scalar-relativistic LDA run on isolated neutral Ta–Pb diatomic system, lowest electronic state found, relative to the separate atoms (remark: not checked against measurements; lacks spin-orbit coupling, which matters here) finished: interaction energy (1.2 Å apart) = 140.5 eV, interaction energy (1.3 Å apart) = 91.91 eV, interaction energy (1.4 Å apart) = 60.15 eV, interaction energy (1.5 Å apart) = 39.14 eV, interaction energy (1.6 Å apart) = 25.12 eV, interaction energy (1.8 Å apart) = 8.983 eV
HSE06-D3(BJ)//r²SCAN+rVV10 with a ωB97M-V cluster correction run on β-Si3N4(0001) with 6.0 NH2 and 6.0 NH per nm², reaction Ta-N-H* + Ti(NMe2)4 → Ta-N-Ti(NMe2)3* + HNMe2 (next cycle's ligand exchange; following N-H* + TaCl5 → N-TaCl4* + HCl and then N-TaCl4* + NH3 → N-TaCl3(NH2)* + HCl and then N-TaCl3(NH2)* + NH3 → N-TaCl2(NH2)2* + HCl and then N-TaCl2(NH2)2* + NH3 → N-TaCl(NH2)3* + HCl and then N-TaCl(NH2)3* + NH3 → N-Ta(NH2)4* + HCl; the grafted Ta is bonded to one NH of the surface), 1.50 nm² cell (remark: r2SCAN+rVV10 missed its lab check on barriers; a lower path may exist; other bonds change too) finished: activation barrier (from the start of the path) = 0.76 eV, transition-state energy (relative to the separated reactants) = -0.55 eV, reverse barrier (from the adsorbed products) = 0.68 eV, overall barrier (largest rise from any state to a later one, desorption included) = 0.86 eV
r2SCAN meta-GGA run on rhombohedral barium metatitanate, Fe interstitial (Fe_i) (remark: a lower state may be missing) finished: local moment on the Fe atom (charge +2, in its PAW sphere) = 1.94 μB, local moment on the Fe atom (charge +1, in its PAW sphere) = 1.26 μB
optB86b-vdW on r²SCAN geometries run on TaSi2 (tantalum disilicide) (P6222), Sc diffusing by the vacancy mechanism, on Ta's site, paired with a vacancy of Ta, rich limits set by the pure elements or spontaneous vacancies, ignoring other compounds (remark: the same calculation in r2SCAN missed its lab check; an upper bound; diffusion in real samples may be far faster) finished: activation energy of diffusion with equilibrium vacancies (Ta-rich) = 8.52 eV, activation energy of diffusion with equilibrium vacancies (Si-rich) = 7.16 eV
DFT (PBEsol) run on OH-terminated α-cristobalite SiO2(101) with 4.9 single Si-OH groups per nm², band of the umbrella of CH3 bonded to O (2 modes per cell) at the reacting site after the step O-Hf(OMe)3* + H2O → O-Hf(OH)(OMe)2* + MeOH (earlier: Hf(OMe)4 monomer binds at O-H and loses OMe as MeOH), 1.6 nm² cell (remark: such values missed their lab check in r2SCAN+rVV10; the product may have lower forms) finished: harmonic wavenumber (intensity-weighted mean) = 1409 cm-1
rev-vdW-DF2 run on reaction Rh(CH2CHCH2)(CO)* → Rh(CH2CHCH2)* + CO* on Si-terminated MnP-type RhSi(011) (axes b < a < c) precovered with 6.3 Cl per nm², 1.58 nm² cell (remark: this method missed its lab check on clean surfaces' barriers; the barrier may be far too high, as the path may not begin at the reactant's lowest pose) finished: activation barrier from the adsorbed reactant = 1.00 eV, reverse activation barrier from the separately adsorbed products = 1.12 eV
ωB97X-D3(BJ) run on abstraction reaction Al(C2H5)3 + Br → Al(C2H4)(C2H5)2 + HBr in the gas phase finished: C-H distance (reacting bond in the first reactant) = 1.10 Å, C-H Mayer bond order (reacting bond in the first reactant) = 0.96, Hirshfeld charge on the Al in the first reactant = 0.57 e, Hirshfeld charge on the C at the reaction site in the first reactant = -0.12 e
HSE06 hybrid DFT run on MgZn3Se4 (P-43m), Ni on Mg's site, an ordered alloy (remark: this method missed its lab check) finished: highest stable charge = 0.00 e, lowest stable charge = -1 e